First-principles data

| compound | space group | system | method | remark | result |
|---|---|---|---|---|---|
| Mg2RhAu | P4/mmm | (110) surface, 13.7 Å film | r2SCAN | - | mean NN distance 2.694 angstrom; vertical distance between the film's topmost and bottommost nuclei 11.53 angstrom; shortest interatomic distance 2.601 angstrom |
| CeGa2 | P6/mmm | (11-20) surface, 8.4 Å film | PBEsol | - | mean NN distance 2.714 angstrom; vertical distance between the film's topmost and bottommost nuclei 6.615 angstrom; shortest interatomic distance 2.454 angstrom |
| orthorhombic SnGe2Se2Te(100) surface | Cmc21 | 8.7 Å film | HSE06 | - | mean NN distance 2.625 angstrom; vertical distance between the film's topmost and bottommost nuclei 5.775 angstrom; shortest interatomic distance 2.483 angstrom |
| tetragonal BaTiNiAs2(100) surface | I-4m2 | 12.0 Å film | r2SCAN | - | mean NN distance 2.601 angstrom; vertical distance between the film's topmost and bottommost nuclei 10.30 angstrom; shortest interatomic distance 2.324 angstrom |
| orthorhombic MgScPt(001) surface | Pnma | 4.1 Å film | r2SCAN | - | mean NN distance 2.615 angstrom; vertical distance between the film's topmost and bottommost nuclei 2.784 angstrom; shortest interatomic distance 2.604 angstrom |
| monoclinic CoCrP2(001) surface | P21/m | 17.3 Å film | r2SCAN | - | mean NN distance 2.231 angstrom; vertical distance between the film's topmost and bottommost nuclei 16.52 angstrom; shortest interatomic distance 2.147 angstrom |
| CrAl12 | - | (001) film, about 8 Å thick, with Si for the outermost Al | PBEsol | - | mean NN distance 2.510 angstrom; vertical height h between the lowest and highest atoms 6.470 angstrom; distance from a substituent to the closest unsubstituted atom of the slab 2.332 angstrom |
| hexagonal Ta4ZnGaC2(11-20) surface | P-6m2 | 4.6 Å film | r2SCAN | - | mean NN distance 2.230 angstrom; vertical distance between the film's topmost and bottommost nuclei 3.046 angstrom; shortest interatomic distance 2.041 angstrom |
| Rh2AsSb | P21/c | (001) surface, 5.8 Å film | r2SCAN | - | mean NN distance 2.428 angstrom; vertical distance between the film's topmost and bottommost nuclei 5.226 angstrom; shortest interatomic distance 2.342 angstrom |
| orthorhombic VNiSi(010) surface | Pnma | 5.3 Å film | PBEsol | doubtful | mean NN distance 2.305 angstrom; vertical distance between the film's topmost and bottommost nuclei 3.772 angstrom; shortest interatomic distance 2.185 angstrom |
| Pd6Ag5Bi | Cmmm | (010) surface, 6.2 Å film | r2SCAN | - | mean NN distance 2.759 angstrom; vertical distance between the film's topmost and bottommost nuclei 4.776 angstrom; shortest interatomic distance 2.705 angstrom |
| orthorhombic IrRh3(110) surface | Pmmm | 8.8 Å film | r2SCAN | - | mean NN distance 2.652 angstrom; vertical distance between the film's topmost and bottommost nuclei 6.551 angstrom; shortest interatomic distance 2.636 angstrom |
| monoclinic ThTlTe2Br(100) surface | P21/m | 9.1 Å film | r2SCAN | - | mean NN distance 3.005 angstrom; vertical distance between the film's topmost and bottommost nuclei 8.799 angstrom; shortest interatomic distance 2.717 angstrom |
| Ru3GaAl2 | Cmmm | (010) surface, 19.0 Å film | r2SCAN | - | mean NN distance 2.576 angstrom; vertical distance between the film's topmost and bottommost nuclei 16.87 angstrom; shortest interatomic distance 2.561 angstrom |
| orthorhombic BeHgZn3Te5(100) surface | Imm2 | 8.5 Å film | r2SCAN | - | mean NN distance 2.572 angstrom; vertical distance between the film's topmost and bottommost nuclei 7.259 angstrom; shortest interatomic distance 2.390 angstrom |
| tetragonal RuPt8(110) surface | I4/mmm | 17.6 Å film | r2SCAN | - | mean NN distance 2.716 angstrom; vertical distance between the film's topmost and bottommost nuclei 15.59 angstrom; shortest interatomic distance 2.666 angstrom |
| monoclinic Ga2AlAs3(010) surface | Cc | 6.9 Å film | HSE06 | - | mean NN distance 2.407 angstrom; vertical distance between the film's topmost and bottommost nuclei 5.178 angstrom; shortest interatomic distance 2.365 angstrom |
| monoclinic CoCu7(010) surface | P21/m | 3.7 Å film | PBEsol | - | mean NN distance 2.394 angstrom; vertical distance between the film's topmost and bottommost nuclei 2.407 angstrom; shortest interatomic distance 2.117 angstrom |
| rhombohedral MgHfSn2(10-10) surface | R-3m | 8.6 Å film | r2SCAN | - | mean NN distance 2.920 angstrom; vertical distance between the film's topmost and bottommost nuclei 7.622 angstrom; shortest interatomic distance 2.807 angstrom |
| tetragonal RuPtNi2Al2(110) surface | P4mm | 7.9 Å film | r2SCAN | - | mean NN distance 2.441 angstrom; vertical distance between the film's topmost and bottommost nuclei 6.352 angstrom; shortest interatomic distance 2.308 angstrom |
| trigonal SrYPt2P2(11-20) surface | P-3m1 | 4.1 Å film | r2SCAN | - | mean NN distance 2.507 angstrom; vertical distance between the film's topmost and bottommost nuclei 2.611 angstrom; shortest interatomic distance 2.298 angstrom |
| cubic Ca2NF (calcium nitride fluoride) | Fd-3m | (001)-oriented surface, 7.4 Å film | HSE06 | - | mean NN distance 2.382 angstrom; vertical distance between the film's topmost and bottommost nuclei 5.046 angstrom; shortest interatomic distance 2.315 angstrom |
| tetragonal Y2Sc2Ge2N(100) surface | I4/mmm | 6.4 Å film | r2SCAN | - | mean NN distance 2.475 angstrom; vertical distance between the film's topmost and bottommost nuclei 4.582 angstrom; shortest interatomic distance 2.149 angstrom |
| YTaN2O | Pmc21 | (110) surface, 9.4 Å film | HSE06 | - | mean NN distance 2.005 angstrom; vertical distance between the film's topmost and bottommost nuclei 10.05 angstrom; shortest interatomic distance 1.862 angstrom |
| tetragonal La2PdGa10(101) surface | I4/mmm | 12.9 Å film | r2SCAN | - | mean NN distance 2.651 angstrom; vertical distance between the film's topmost and bottommost nuclei 12.43 angstrom; shortest interatomic distance 2.456 angstrom |
| hexagonal Mg3Y3CuGe2(10-10) surface | P-62m | 6.2 Å film | r2SCAN | - | mean NN distance 2.790 angstrom; vertical distance between the film's topmost and bottommost nuclei 5.013 angstrom; shortest interatomic distance 2.691 angstrom |
| ScFeSi | - | thin film exposing the (100) face, about 10 Å thick (on the ordered crystal's own axes), with Mn for the outermost Fe | PBEsol | - | mean NN distance 2.450 angstrom; vertical height h between the lowest and highest atoms 7.820 angstrom; distance from a substituent to the closest unsubstituted atom of the slab 2.365 angstrom |
| Ti3Co2Cu | P-3m1 | (10-10) surface, 10.9 Å film | r2SCAN | doubtful | mean NN distance 2.486 angstrom; vertical distance between the film's topmost and bottommost nuclei 9.623 angstrom; shortest interatomic distance 2.349 angstrom |
| monoclinic LaYFe2CGe2(010) surface | Cm | 8.0 Å film | PBEsol | - | mean NN distance 2.159 angstrom; vertical distance between the film's topmost and bottommost nuclei 6.242 angstrom; shortest interatomic distance 1.736 angstrom |
| orthorhombic GdCuO3(100) surface | Pnma | 12.5 Å film | PBEsol | - | mean NN distance 1.929 angstrom; vertical distance between the film's topmost and bottommost nuclei 11.07 angstrom; shortest interatomic distance 1.814 angstrom |
| tetragonal NbMn4P2(100) surface | P42/mnm | 16.7 Å film | PBEsol | doubtful | mean NN distance 2.292 angstrom; vertical distance between the film's topmost and bottommost nuclei 16.15 angstrom; shortest interatomic distance 2.178 angstrom |
| TlCl2Br | Cm | sheet, 1 layer | HSE06+D3 | - | mean NN distance 2.635 angstrom; vertical height h between the lowest and highest atoms 3.088 angstrom; lattice parameter a 6.768 angstrom; lattice parameter b 11.63 angstrom |